DFT results

Crystal  Symmetry  Method  Remark  CBM effective mass [mₑ]
IrAsTe  Pmn2₁  LAK  doubtful: the gap is so narrow that the bands may be inverted  0.38
Al4GaPAs4  R3m  r2SCAN  -  0.33
CaMg₅As₄  P-3m1  r2SCAN  -  0.38
CaLa2SnO6  R3  EV93  -  1.22
Ba2SrIn2AsP3  Cm  r2SCAN  -  0.31
Cd₃Hg₂Se₃Te₂  Cm  HISS  -  0.08
MgZnSn2As4  I-4  r2SCAN  -  0.05
YMgNS  R-3m  rVV10  -  0.57